an N vacancy near the interface of Si3N4 on the polar faces of Al0.25Ga0.75N, 4.0 Å into the amorphous Si3N4 from interface 2, the N face, (000-1), of Al0.25Ga0.75N against Si3N4, at a site bonded to 3 Si; r2SCAN (remark: one site in one model; a metastable level in HSE06; the defect moves or rebonds away from this site; the same calculation in HSE06 missed its lab check); defect transition level (0/-1) above EV of Al0.25Ga0.75N: 2.20 eV
gas-phase dissociation AlH(vinyl)⁻ → Al(vinyl) + H⁻; ωB97M-V//ωB97X-D3(BJ) (remark: not checked against measurements); D(0 K): 2.19 eV
amorphous InGaZnO4, Ga atom (neighbours O at 1.89, 1.97, 1.98 and 2.04 Å; H at 1.57 Å; nearest metal Zn at 2.67 Å; 1.57 Å from the defect) at interstitial H (charge -1; as H on metal; nearest metals Ga at 1.6 Å, In at 2.5 Å, In at 2.8 Å, In at 3.1 Å and Ga at 3.2 Å); r2SCAN (remark: such values missed their lab check; a learned potential made the glass; usually not the lowest form at this charge); ⁷¹Ga quadrupolar coupling constant C_Q: -27.6 MHz; ηQ: 0.55
cyclo-C(CHCH2)CHCHCHCHCH adsorption structure on Ru(0001); r2SCAN+rVV10//rev-vdW-DF2 (remark: the same calculation in rev-vdW-DF2 missed its lab check on binding energies); adsorption Gibbs free energy ΔG_ads(T, p) at T = 200 °C and p = 10 Pa, harmonic approximation: -2.87 eV; adsorption Gibbs free energy ΔG_ads(T, p) at T = 300 °C and p = 10 Pa, harmonic approximation: -2.56 eV; adsorption Gibbs free energy ΔG_ads(T, p) at T = 400 °C and p = 10 Pa, harmonic approximation: -2.24 eV
gaseous CH3CH(CH3)CH2CH(CH3)CH3, 10 Pa in N2 carrier gas at 100 Pa; unimolecular rate theory on PBE0-D3(BJ) (remark: the same calculation in ωB97M-V missed its lab check on main-group rates); log k upper limit (base 10, k in s⁻¹) for total one-step unimolecular decomposition at 100 °C: -26.8; log k upper limit (base 10, k in s⁻¹) for total one-step unimolecular decomposition at 200 °C: -16.6; log k upper limit (base 10, k in s⁻¹) for total one-step unimolecular decomposition at 300 °C: -10.0; log k upper limit (base 10, k in s⁻¹) for total one-step unimolecular decomposition at 400 °C: -5.3; T at which k_uni,max = 0.01 s⁻¹ (upper bound, all one-step unimolecular decomposition channels): 495 °C
amorphous In-Ga-Zn oxide (In:Ga:Zn = 2:3:1), O atom (neighbours Ga at 1.87 Å (which has 4 O), Ga at 1.96 Å (4 O), In at 2.18 Å (5 O); 2.03 Å from the defect) at an O vacancy holding one H (charge +1; as H on metal; the missing O was bonded to 1 In, 2 Ga and 1 Zn; nearest metals Ga at 2.0 Å, Ga at 2.2 Å, Zn at 2.2 Å, In at 2.6 Å and Ga at 2.9 Å); LAK ΔSCF on r2SCAN geometries (remark: not checked against measurements; a learned potential made the glass; includes a lasting rearrangement of the glass; without the cell's charged background, about 0.2 eV higher per unit of positive charge); O 1s core-level binding energy shift relative to the O average in the defect-free film: 0.69 eV
RhO(hfac) adsorbed on Rh(111), hfac: hexafluoroacetylacetonate; RPBE//rev-vdW-DF2 (remark: the same calculation in rev-vdW-DF2 missed its lab check); E_form (ref. Rh(s), H2O(g), CH4(g), HF(g), H2(g)): 13.43 eV
BaNi2Ge2 (I4/mmm), r2SCAN structure; PBEsol; areal ballistic conductance for transport normal to the (001) plane: 0.286 ×10¹⁵ S/m²; areal ballistic conductance for transport normal to the (100) plane: 0.660 ×10¹⁵ S/m²; areal ballistic conductance for transport normal to the (110) plane: 0.619 ×10¹⁵ S/m²; areal ballistic conductance for transport normal to the (101) plane: 0.657 ×10¹⁵ S/m²; areal ballistic conductance for transport normal to the (111) plane: 0.621 ×10¹⁵ S/m²
amorphous SiO2 bearing 4.1 silicon-bound CH3 groups per square nanometer, C atom (in a molecule with no bond to the surface; bonded to H, 2 C and Hf; one of 8 alike) of intact adsorbed Hf(MeCp)2Me(OMe), adsorbate coverage of 0.69 per nm²; HSE06 ΔSCF on r2SCAN+rVV10 geometries (remark: its lab check passed, but had no case like this; one small patch, and a learned potential made the glass); C 1s core ionization energy (relative to the vacuum level of the surface with no adsorbate, calibrated using one experimental peak): 288.91 eV
SrTiO3 crystallized in a perovskite lattice, (110) film clamped to the lattice of SrRuO3, space group Cc, pseudocubic axes a ≤ b, single domain at 0 K and fixed strain; PBEsol (remark: the same calculation in r2SCAN+rVV10 missed its lab check; functionals disagree on how polar it is; seems to include a switch that may be irreversible; the cell is polar, so this may be a frozen ferroelectric's response; r2SCAN+rVV10 missed a lab check of how strain shifts anatase's soft mode; omits the quantum motion that keeps real SrTiO3 non-polar); induced OOP polarization at 1 MV/cm (dielectrically softer sense): 43.67 μC cm⁻²; energy-storage density W at 1 MV/cm normal to the film in the softer sense: 4.20 J/cm³
gaseous FeBr(CO)3, name: bromotricarbonyliron; B2GP-PLYP-D3(BJ)//ωB97X-D3(BJ) (remark: not checked against measurements; spin-contaminated); vertical detachment energy of the anion: 2.58 eV
Y3Ge4 (Cmcm, orthorhombic), r2SCAN-relaxed structure, a < b < c; r2SCAN+SOC + Boltzmann transport with a constant relaxation time (remark: the same calculation in r2SCAN missed its lab check on Hall coefficients for a constant mean free path); normal Hall coefficient at 295 K (low field along a, negative for n-type conduction): 7.17 ×10⁻¹⁰ m³/C; ordinary low-field Hall coefficient RH for B ∥ b at 295 K (negative for electrons): 12.0 ×10⁻¹⁰ m³/C; low-field ordinary RH (295 K, H ∥ c): 10.3 ×10⁻¹⁰ m³/C; ordinary Hall effect (OHE) coefficient averaged over orientations at 295 K (weak field, negative for electrons): 9.81 ×10⁻¹⁰ m³/C
m-phase HfO2 (P21/c) with a tin content of 25% of all cations, cell and ions relaxed to zero stress, single Hf24Sn8O64 SQS cell; HSE06; mean static dielectric constant at fixed strain: 18.2; lowest principal static dielectric constant at constant strain: 14.1; second-largest principal static permittivity at constant strain: 18.2; ε_max^S (static, largest principal value): 22.3
Al(CH3)Cl2 on Al-terminated Al3Ta(110); detailed balance with unit sticking on rev-vdW-DF2 (remark: this method missed its lab check on binding energies); common logarithm of the desorption rate coefficient k_des in s⁻¹ at 200 °C: -3.6; common logarithm of the desorption rate coefficient k_des in s⁻¹ at 300 °C: 0.0; common logarithm of the desorption rate coefficient k_des in s⁻¹ at 400 °C: 2.5
PtBa (P63/mmc, hexagonal), r2SCAN-optimized geometry; LAK + Boltzmann transport with a constant mean free path (remark: not checked against measurements); orbital magnetoresistance with the field perpendicular to the current (three-axis average, field × mean free path = 100 T nm): 3.3 %; orbital magnetoresistance with the field perpendicular to the current (three-axis average, field × mean free path = 1000 T nm): 82 %; longitudinal orbital MR ratio [ρ(B) − ρ(0)]/ρ(0) at Bℓ = 100 T nm, three-axis mean: 1.4 %; longitudinal orbital MR ratio [ρ(B) − ρ(0)]/ρ(0) at Bℓ = 1000 T nm, three-axis mean: 24 %
Ag impurity in the Σ17 (410)/[001] symmetrical tilt grain boundary of fcc Cu, solute concentration at the boundary of 1 atom/0.79 nm²; r2SCAN (remark: only its sign was checked against measurements); change in ideal work of separation per segregant atom, Rice-Wang thermodynamic model, segregant remaining at its as-fractured site (negative if embrittling): 0.15 eV; W_sep(segregated) − W_sep(clean), as-cleaved solute position: 0.03 J/m²
gaseous FeI(CO)2, name: dicarbonyliodoiron; ωB97X-D3(BJ); E_ZPE: 0.419 eV; lowest vibrational frequency in the harmonic approximation: 40 cm-1; highest vibrational frequency in the harmonic approximation: 2218 cm-1
gaseous LuOF, name: fluorooxolutetium; binary-encounter-Bethe (BEB) theory on Hartree-Fock orbitals with an ωB97M-V threshold (remark: not checked against measurements; Hartree-Fock's electronic state may differ from DFT's); peak electron-impact TICS: 7.56 Å²; electron energy at the peak of the ionisation cross section: 96 eV
a-SiCN:H with 39 at.% H (modeled as Si36N22C28H54), reaction Si-N + CH3OH → Si-OCH3 + H-N of one molecule with one Si-N bond, attack on Si with 2 N and 2 C neighbours at one 1.77 Å bond selected for a low-lying transition state, the departing N having 1 H and 2 Si neighbours at 116° and 118° to the bond; r2SCAN on r2SCAN+rVV10 geometries (remark: barely checked against measurements; the glass is a bond-switching model; probably about 0.2 eV too low, to judge by coupled cluster on molecules; the attacked bond doesn't fully break); ETS (vs. free gas + empty glass): 0.68 eV; Ea (from the molecule's lowest state next to the bond): 0.94 eV
magnesium-doped Hf0.5Zr0.5O2 in the polar Pca2_1 phase, Mg on 6.25% of cation sites with compensating V_O on 3.12% of O sites, cell and ions relaxed to zero stress, single Hf15Zr15Mg2O62 SQS cell; HSE06 on r2SCAN+rVV10 geometries (remark: not checked against measurements); computed band gap Eg (counting any defect levels): 5.4 eV
α-AlF3(01-12) with one extra AlF3 formula unit, reaction Al* + 3 F* + Ga(NMe2)3(g) → AlF2(NMe2)(g) + GaF(NMe2)2(g) at the added Al atom (originally bonded to 5 F), 1.92 nm² supercell; rev-vdW-DF2//r2SCAN+rVV10 (remark: r2SCAN+rVV10 missed its lab check on which materials etch); overall reaction energy per atom removed: 3.00 eV
the reaction CH3OH* → CH2OH* + H* on Si-terminated TaSi2(10-12); harmonic transition-state theory on rev-vdW-DF2 (remark: this method missed its lab check on barriers); log₁₀ of the forward rate constant kf (s⁻¹) at 200 °C: 0.3; log₁₀ of the forward rate constant kf (s⁻¹) at 300 °C: 2.5; log₁₀ of the forward rate constant kf (s⁻¹) at 400 °C: 4.0; log10 of the reverse rate coefficient in s⁻¹ per surface site at 300 °C, for unit coverages of the reacting species: -0.2; common logarithm of the reaction probability per molecule striking the surface from the gas at 300 °C: -9.2
diamond cubic silicon, vacancy-assisted diffusion of substitutional aluminum on silicon sites, path: the lowest for long-range travel, charge 0; PBEsol; migration barrier Em: 1.43 eV
oxygen-vacancy–hydrogen complex near the interface of an amorphous HfO2 film on amorphous InGa3Zn2O8, in the amorphous HfO2, 0.1 Å away from interface 2; HSE06 (remark: one site in one model; the defect moves or rebonds away from this site; a lower structure may be missing; the passivant doesn't stay bonded at the defect; a nearby site is lower; a lower state of another sort isn't counted; not checked against measurements); Eb (positive if bound) vs. interstitial H 3.8 Å into amorphous HfO2, EF at the valence band maximum of amorphous InGa3Zn2O8: -0.87 eV; Eb (positive if bound) vs. interstitial H 3.8 Å into amorphous HfO2, EF at mid-gap of amorphous InGa3Zn2O8: -0.87 eV; Eb (positive if bound) vs. interstitial H 3.8 Å into amorphous HfO2, EF at the conduction band minimum of amorphous InGa3Zn2O8: -0.87 eV